Formula  Symmetry  Case  Functional  Remark  Substitution energy E_sub [eV]
SnGe9Si2  Cm  substitutional arsenic impurity at the germanium site (AsGe) (site 4 of 9), 1 out of 27  DFT (LDA)  doubtful  0.5
BC8 Si  -  substitutional carbon (CSi), 1 out of 64  DFT (LDA)  doubtful: it includes the strain energy of another functional's geometry  1.3
La3Ru2Sn7  P2/m  substitutional indium impurity at the tin site (InSn) (site 3 of 4), 1 out of 14  r2SCAN+SOC  doubtful: it includes the strain energy of another functional's geometry  0.2
ordered Sc0.6In0.2Ga0.2N  R3m  substitutional cadmium impurity at the indium site (CdIn), 1 out of 4  PET-OMat-S (machine-learned potential)  -  1.2
Mg2Si  Fm-3m  Cl substituting for Si, 1 in 16  DFT-HSE06  doubtful: it includes the strain energy of another functional's geometry  0.4
MgVO3  Cmcm  substitutional nitrogen impurity at the oxygen site (N_O) (2-fold site), 1 out of 24  DFT-HSE06  -  3.9
Y2Al3Si2  C2/m  substitutional hafnium impurity at the yttrium site (HfY), 1 out of 8  r2SCAN+SOC  doubtful: it includes the strain energy of another functional's geometry  0.7
Pt2Al3  P-3m1  substitutional cobalt impurity at the aluminum site (CoAl) (6-fold site), 1 out of 18  DFT-r2SCAN  -  1.9
Te  Pm-3m  substitutional iodine (ITe), 1 out of 64  DFT-PBEsol  -  -0.1
Sr5Ir3O12  P-62m  Pt substituting for Ir, 1 in 6  DFT-HSE06  -  0.2
L12 TaRh3  -  substitutional bismuth impurity at the tantalum site (BiTa), 1 out of 8  DFT-PBEsol  -  2.5
2H-Ag  -  substitutional lead (PbAg), 1 out of 36  MACE-MPA-0 (machine-learned potential)  -  0.3
ordered Mg0.25Cd0.75Se  P-43m  substitutional arsenic impurity at the selenium site (AsSe), 1 out of 16  DFT-PBEsol  -  2.3
As2Se3  -  substitutional sulfur impurity at the selenium site (SSe) (3-fold site) in a sheet, 1 out of 27  DFT-HSE06  doubtful: it includes the strain energy of another functional's geometry  0.2
ordered In0.4Al0.6P  I-4m2  substitutional tin impurity at the phosphorus site (SnP) (next to 4 In), 1 out of 25  r2SCAN+D3(BJ)-ATM  -  2.4
ordered Mg1.5Zn0.5Au  P4/mmm  substitutional platinum impurity at the gold site (PtAu), 1 out of 16  r2SCAN+SOC  doubtful: it includes the strain energy of another functional's geometry  -0.5
Ga2Al3N2P3  P1  substitutional silicon impurity at the aluminum site (SiAl) (site 2 of 3), 1 out of 9  PET-MAD-S 1.6+D3(BJ) (machine-learned potential)  -  0.7
RbK2TeH  P4/mmm  Bi substituting for Te, 1 in 8  SevenNet-l3i5 (machine-learned potential)  -  2.1
La8FeGa2  P-1  substitutional barium impurity at the lanthanum site (BaLa) (next to 4 Ga and 10 La), 1 out of 24  DFT-PBEsol  -  0.4
Pt12PdIn3  P4/mmm  substitutional cadmium impurity at the indium site (CdIn) (site 1 of 2), 1 out of 6  DFT-PBEsol  -  0.7
CuHgSeBr  Pmma  In substituting for Hg (site 2 of 2), 1 in 8  AM05  doubtful: it includes the strain energy of another functional's geometry  0.1
ordered Hf0.75Zr0.25C  P4/mmm  substitutional niobium impurity at the hafnium site (NbHf) (site 1 of 2), 1 out of 12  DFT-r2SCAN  -  0.7
β-PbO2  -  substitutional silicon impurity at the lead site (SiPb), 1 out of 8  DFT (LDA)  doubtful  -4.4
ZrMoSi4C6  Pmm2  substitutional niobium impurity at the zirconium site (NbZr), 1 out of 4  PET-OMAD-S (machine-learned potential)  -  0.3
Ga4AlAs5  I-4m2  Ge substituting for As (site 1 of 3), 1 in 15  DFT-r2SCAN  -  1.8
B2 CoSi  -  substitutional lithium impurity at the silicon site (LiSi), 1 out of 16  DFT-HSE06  doubtful  -1.7
AlB2-type TiB2  -  substitutional zinc impurity at the titanium site (ZnTi), 1 out of 8  r2SCAN+SOC  -  5.2
Ti4InC2P  P-6m2  substitutional tantalum impurity at the titanium site (TaTi) (site 2 of 2), 1 out of 16  DFT-HSE06  -  0.2
Ta2Nb4Si5  C2/c  W substituting for Ta, 1 in 8  DFT-HSE06  doubtful: it includes the strain energy of another functional's geometry  0.7
NiCN2  Cmcm  substitutional phosphorus impurity at the nitrogen site (PN), 1 out of 16  DFT-PBEsol  -  1.3
Yb2CN2O2  P-3m1  substitutional boron impurity at the carbon site (BC), 1 out of 4  DFT-r2SCAN  doubtful: the run may have ended in a false, metastable or unconverged electronic or spin state  0.6
Ca6Ag16N  Im-3m  substitutional zirconium impurity at the calcium site (ZrCa), 1 out of 12  DFT-HSE06  -  0.8